DFT results

Task: estimate the HSE06 result for a regular Si-Si bond near the SiO2/Si(001) interface (model 2) (1.9 Å into the Si from interface 1, total charge 0, reaction: Si-Si + H2O → Si-OH + H-Si) (remark: one path at one site in one model; not checked against measurements).
Answer: forward reaction barrier 1.80 eV, reverse barrier 2.24 eV and reaction energy -0.45 eV